{"compound": "α-MoTe2", "system": "Li at the Mo position (Li(Mo))", "method": "DD-RSH-CAM", "ZPL position for electron capture by a center of charge 0 [eV]": 0.85, "relaxation energy E_rel (electron capture, initial charge 0) [eV]": 0.11, "⟨ħω⟩ (e⁻ capture, initial q = 0) [meV]": 20, "lower-bound Huang-Rhys factor for capture of an electron by the defect with charge 0": 5.5, "classical electron capture barrier for charge state 0 [eV]": 1.26, "peak photon energy emitted if electron capture by the 0 charge state is radiative [eV]": 0.74}
{"compound": "MgZn3Se4", "space_group": "P-43m", "system": "Ru on Zn's site, an ordered alloy", "method": "DD-RSH-CAM", "ZPL position for electron capture by a center of charge +1 [eV]": 2.47, "relaxation energy E_rel (electron capture, initial charge +1) [eV]": 0.26, "⟨ħω⟩ (e⁻ capture, initial q = +1) [meV]": 28, "lower-bound Huang-Rhys factor for capture of an electron by the defect with charge +1": 9.4, "classical electron capture barrier for charge state +1 [eV]": 4.69, "peak photon energy emitted if electron capture by the +1 charge state is radiative [eV]": 2.21}
{"compound": "Ga3AlP4", "space_group": "P-43m", "system": "interstitial Mo, an ordered alloy", "method": "DD-RSH-CAM", "remark": "a lower state may be missing; this method missed its lab check on levels", "ZPL position for electron capture by a center of charge +1 [eV]": 1.19, "relaxation energy E_rel (electron capture, initial charge +1) [eV]": 0.17, "⟨ħω⟩ (e⁻ capture, initial q = +1) [meV]": 32, "lower-bound Huang-Rhys factor for capture of an electron by the defect with charge +1": 5.2, "classical electron capture barrier for charge state +1 [eV]": 1.59, "peak photon energy emitted if electron capture by the +1 charge state is radiative [eV]": 1.03}
{"compound": "luzonite Ga3AlAs4", "space_group": "P-43m", "system": "F on As's site, an ordered alloy", "method": "r2SCAN with HSE06 band edges", "ZPL energy for hole capture by the +1 charge state [eV]": 0.88, "relaxation energy E_rel (hole capture, initial charge +1) [eV]": 0.68, "average vibrational quantum for hole capture by a center of charge +1 [meV]": 16, "lower limit of the Huang-Rhys parameter for hole capture at q = +1": 41.1, "classical hole capture barrier (q = +1) [eV]": 0.02}